Calculated properties

TlCuHfS3 (space group Cmcm) by DD-r²SCANH with spin-orbit coupling -> minimum direct energy gap less the fundamental gap with the dielectric-dependent hybrid DD-r²SCANH 0.01 eV
NiGe2 (space group Cmce) by DFT-PBEsol -> ΔHf -0.23 eV/atom